DFT results

Within PET-OMAD-S (machine-learned potential), TiNb2VN4 (space group Pmm2) is found to have a Hill-averaged shear modulus G_H of 162.7 GPa, a Young's modulus E in the Hill approximation of 411.4 GPa, a Poisson's ratio from the Hill-averaged bulk and shear moduli of 0.264, a polycrystalline longitudinal sound velocity of 8.319 km/s, a S-wave velocity of the polycrystalline material of 4.711 km/s and a θ_D from the mean sound velocity of 732.8 K.
Sn4S2SeTe (space group C2/m) was studied in PET-OMat-S (machine-learned potential), where its Hill-averaged shear modulus G_H equals 20.44 GPa, its Young's modulus E in the Hill approximation equals 53.98 GPa, its Poisson's ratio from the Hill-averaged bulk and shear moduli equals 0.321, its polycrystalline longitudinal sound velocity equals 3.710 km/s, its S-wave velocity of the polycrystalline material equals 1.906 km/s and its θ_D from the mean sound velocity equals 210.5 K.
tetragonal WTiCN (space group I4_1md) was studied in PET-OMat-S (machine-learned potential), where its Hill-averaged shear modulus G_H equals 135.3 GPa, its Young's modulus E in the Hill approximation equals 349.4 GPa, its C11 equals 617.8 GPa, its C12 equals 164.3 GPa, its C13 equals 140.3 GPa and its C33 equals 426.4 GPa.
Within LDA, tetragonal CuKC2 (space group P4/mmm) is found to have a Hill-averaged shear modulus G_H of 19.42 GPa, a Young's modulus E in the Hill approximation of 50.42 GPa, a C11 of 35.34 GPa, a C12 of 19.11 GPa and a C13 of 1.66 GPa.
Li2MgCdAs2 (space group P-4m2) was studied in MACE-MPA-0 (machine-learned potential), where its Hill-averaged shear modulus G_H equals 28.93 GPa, its Young's modulus E in the Hill approximation equals 73.57 GPa, its C11 equals 94.62 GPa, its C12 equals 31.24 GPa, its C13 equals 35.71 GPa and its C33 equals 88.22 GPa.
Within PET-OMAD-S (machine-learned potential), rock-salt SnAs (space group Fm-3m) (at p = 1 GPa) is found to have a Hill-averaged shear modulus G_H of 30.18 GPa, a Young's modulus E in the Hill approximation of 79.68 GPa, a C11 of 144.5 GPa, a C12 of 38.65 GPa, a C44 of 20.33 GPa and a Poisson's ratio from the Hill-averaged bulk and shear moduli of 0.320.
trigonal Ti4TaCN4 (space group P3m1) was studied in SevenNet-0 (machine-learned potential), where its Hill-averaged shear modulus G_H equals 126.8 GPa, its Young's modulus E in the Hill approximation equals 332.6 GPa, its C11 equals 506.3 GPa, its C12 equals 197.9 GPa, its C13 equals 135.2 GPa and its C33 equals 718.4 GPa.
Within HSE06, rhombohedral CsCO3 (space group R-3c) is found to have a Hill-averaged shear modulus G_H of 3.55 GPa, a Young's modulus E in the Hill approximation of 9.68 GPa, a C11 of 20.25 GPa, a C12 of 9.12 GPa, a C13 of 9.78 GPa and a C33 of 11.94 GPa.
Within SevenNet-l3i5 (machine-learned potential), orthorhombic Ni4Cs2Se3S (space group Amm2) (remark: doubtful: it relaxed to a cell whose proportions differ from the given one's by over 8%) is found to have a Hill-averaged shear modulus G_H of 13.00 GPa, a Young's modulus E in the Hill approximation of 34.69 GPa, a Poisson's ratio from the Hill-averaged bulk and shear moduli of 0.334, a polycrystalline longitudinal sound velocity of 3.097 km/s, a S-wave velocity of the polycrystalline material of 1.545 km/s and a θ_D from the mean sound velocity of 180.2 K.
tetragonal AlInB2N4 (space group I-42m) was studied in PET-OMAD-S (machine-learned potential), where its Hill-averaged shear modulus G_H equals 141.8 GPa, its Young's modulus E in the Hill approximation equals 353.3 GPa, its C11 equals 346.3 GPa, its C12 equals 169.1 GPa, its C13 equals 152.6 GPa and its C33 equals 452.5 GPa.
Within PET-MAD-S 1.6 (machine-learned potential), orthorhombic InLiS (space group Cmcm) is found to have a Hill-averaged shear modulus G_H of 20.44 GPa, a Young's modulus E in the Hill approximation of 51.65 GPa, a Poisson's ratio from the Hill-averaged bulk and shear moduli of 0.263, a polycrystalline longitudinal sound velocity of 4.111 km/s, a S-wave velocity of the polycrystalline material of 2.330 km/s and a θ_D from the mean sound velocity of 272.8 K.
tetragonal Cu2Zr8InMg (space group I4/mmm) was studied in PET-OMat-S (machine-learned potential), where its Hill-averaged shear modulus G_H equals 35.15 GPa, its Young's modulus E in the Hill approximation equals 92.17 GPa, its maximum phonon frequency at Γ (simulation cell) equals 238.9 cm-1, its mixing energy relative to MgZr4Cu and InZr4Cu in the P4/mmm structure equals -16.99 meV per atom, its Poisson's ratio from the Hill-averaged bulk and shear moduli equals 0.311 and its polycrystalline longitudinal sound velocity equals 4.434 km/s.
Within PET-OMat-S (machine-learned potential), tetragonal Mg4Rb2KCsP4 (space group I4mm) is found to have a Hill-averaged shear modulus G_H of 17.46 GPa, a Young's modulus E in the Hill approximation of 41.48 GPa, a C11 of 66.06 GPa, a C12 of 9.01 GPa, a C13 of 11.94 GPa and a C33 of 23.11 GPa.
orthorhombic Au2K (space group Imma) was studied in PET-OMAD-S (machine-learned potential), where its Hill-averaged shear modulus G_H equals 14.90 GPa, its Young's modulus E in the Hill approximation equals 40.78 GPa, its Poisson's ratio from the Hill-averaged bulk and shear moduli equals 0.368, its polycrystalline longitudinal sound velocity equals 2.695 km/s, its S-wave velocity of the polycrystalline material equals 1.232 km/s and its θ_D from the mean sound velocity equals 142.5 K.
Within PBEsol, hexagonal SnNb4C2P (space group P-6m2) is found to have a Hill-averaged shear modulus G_H of 108.0 GPa, a Young's modulus E in the Hill approximation of 274.7 GPa, a C11 of 323.5 GPa, a C12 of 104.2 GPa, a C13 of 158.4 GPa and a C33 of 320.2 GPa.
Within PET-OMAD-S (machine-learned potential), cubic Rh2MgSi (space group Fm-3m) is found to have a Hill-averaged shear modulus G_H of 81.44 GPa, a Young's modulus E in the Hill approximation of 213.9 GPa, a C11 of 294.5 GPa, a C12 of 138.9 GPa, a C44 of 83.98 GPa and a Poisson's ratio from the Hill-averaged bulk and shear moduli of 0.313.